Computed values

At the DD-r²SCANH level, AlKSeTe in #24 shows a calculated bandgap of 4.16 eV. At the DFT-r2SCAN level, LiAgRh4 in #47 shows a calculated bandgap of 0.00 eV. According to M06-SX, Sn2ScLiO6 in #146 has a calculated bandgap of 4.90 eV. At the HISS level, In4NAs3 in #156 (at 3 GPa) shows a calculated bandgap of 0.00 eV. At the DFT-HSE06 level, Al2Co3W in #123 (+1.5% biaxial strain in the (001) plane) shows a calculated bandgap of 0.00 eV. According to DFT-PBEsol, AlBNP in Pmc21 (+3% biaxial strain in the (100) plane, other dimensions held) has a calculated bandgap of 0.62 eV. According to LC-ωPBE, As2GeO5 in Cmc21 has a calculated bandgap of 9.24 eV. According to DFT-HSE06, SnNa2GeTe4 in #42 has a calculated bandgap of 0.90 eV.